r²SCAN+D3(BJ) run on Ga₂In₄TeSe₅ in Cm finished: volume = 28.8 Å³/atom
PBE run on Tl₂ZnCl₄ (thallium tetrachlorozincate) in P2₁ finished: mean distance from Cl to its nearest neighbour = 2.292 Å
WC run on NbVC (niobium vanadium carbide) in P3m1, (112̄0) face, d_slab = 6.0 Å finished: density of states within about 0.2 eV of the Fermi level = 0.926 states/eV per atom
PBE run on FeB-type zirconium monogermanide finished: lattice constant a = 7.098 Å, lattice constant b = 3.938 Å, lattice constant c = 5.419 Å, density = 7.185 g/cm³, mean distance to the nearest neighbour = 2.711 Å, shortest distance between two atoms = 2.671 Å
PBE run on Li₂CuS₂ (lithium copper sulfide) in P4̄m2, neutral sulfur monovacancy (V_S), (001) biaxial strain ε = -1.5% (indexed on the ordered crystal's axes), 30 atoms per cell finished: mean outward shift of the defect site's first shell of neighbours = 0.363 Å, largest shift of a host atom = 0.555 Å
MACE-MPA-0 (machine-learned potential) run on YFeCoB₂ (yttrium iron cobalt boride) in I4̄m2 finished: energy of mixing from YCo2B2 and YFe2B2 in the I4/mmm structure = -14.80 meV/atom
PBE+D3(BJ) run on TaWS₄ (tantalum tungsten sulfide) in P6̄m2, iron dopant on a tungsten site (Fe_W), 1 of 4 replaced finished: density of states within about 0.4 eV of the Fermi level = 0.475 states/eV per atom, spin polarisation near the Fermi level = 17.48 %, net spin moment of the cell = 1.555 μB, largest spin moment on one atom = 1.413 μB
r²SCAN+rVV10 run on WMoO6 in Pm, F substituting for O (site 2 of 6), under +3% of biaxial strain in the (001) plane (on the ordered crystal's own axes), 1 in 24 finished: substitution energy = -0.90 eV
PBE+U run on ZnTiO₃ (zinc metatitanate) in Pna2₁, (010) face, d_slab = 10.2 Å finished: theoretical smallest direct gap = 2.954 eV [lab value: bulk ZnTiO3 (R-3): band gap = 3.1 eV]
PBEsol run on fcc copper(001) surface, d_slab = 14.3 Å finished: density of states within about 0.2 eV of the Fermi level = 0.284 states/eV per atom
PET-MAD-S 1.6 (machine-learned potential) run on Hf3Se5Te in Cm (remark: doubtful: it includes the strain energy of another functional's geometry) finished: formation energy = -1.44 eV/atom
PBEsol run on Ge₄H, two-dimensional crystal, F-terminated in place of the outermost H finished: electron affinity = 6.88 eV
rSCAN run on CuPt-ordered In₂PAs(112̄0) surface in R3m, d_slab = 4.2 Å finished: electron affinity = 3.58 eV
LDA run on NaMnP in P4/nmm, (100) surface, 5.6 Å film finished: work function = 3.07 eV
PBEsol run on CsCl-type iron rhodium(110) surface, d_slab = 6.3 Å finished: work function = 4.97 eV
PBEsol run on HfWN₂ (hafnium tungsten nitride) in P6̄m2, (112̄0) face, d_slab = 5.9 Å (remark: doubtful: it includes the strain energy of another functional's geometry) finished: surface energy = 2.85 J/m2
vdW-DF-cx run on Pb₂ZrTiO₆ (lead zirconate titanate 50/50) in P4mm, bismuth dopant on a lead site (Bi_Pb) (site 2 of 2), 1 of 8 replaced (remark: doubtful) finished: net spin moment of the cell = 0.925 μB, largest spin moment on one atom = 0.219 μB
PBE run on Zn₃CdTe₄ (zinc cadmium telluride) in P6₃mc finished: theoretical band gap = 1.33 eV
PBE run on GaSe (gallium monoselenide), two-dimensional crystal finished: electron affinity = 4.01 eV
PBEsol run on Al₂Ga₃As₄Sb(112̄0) surface in R3m, d_slab = 4.1 Å finished: theoretical band gap = 1.55 eV
LDA run on CaGaGeH in P3m1, (11-20) surface, 8.3 Å film finished: ionization potential = 4.24 eV
HSE06@PBE run on Ruddlesden-Popper barium orthoplumbate(001) surface in I4/mmm, d_slab = 20.1 Å finished: theoretical smallest direct gap = 2.541 eV
LDA run on NdPt3 in Pm-3m, (111) surface, 4.7 Å film (remark: doubtful: it includes the strain energy of another functional's geometry) finished: surface energy = 1.59 J/m2
MACE-MPA-0 (machine-learned potential) run on antiferrodistortive europium(II) titanate finished: formation energy = -3.30 eV/atom